DFT results

[DFT-HSE06] Si hopping along Si⁴⁺-O-Si⁴⁺ in amorphous SiO2 with an oxygen vacancy (across 27: Si-O-Si 132°) at -5.0% strain: defect formation energy relative to the atom in c-Si = 2.83 eV, E_final − E_initial for the jump = -0.372 eV